Calculated properties

Q: What does SCAN+rVV10 give for tetragonal Al₅Mn₃ in P4/mmm?
A: The net moment is 0.76 μB/atom.

Task: estimate the r²SCAN result for a (10-10) film of Ni2Zn2Ge (about 14 Å thick (on the ordered crystal's own axes), with Co for the outermost Ni).
Answer: net moment 0.12 μB/atom

Task: estimate the PBEsol result for a (010)-oriented surface of monoclinic Ti₂V₂O₇ in C2/m (4.3 Å film).
Answer: net moment 0.36 μB/atom

Q: What does r²SCAN give for the (110) surface of Fe8Ga in I4/mmm (6.0 Å film)?
A: The net moment is 2.45 μB/atom.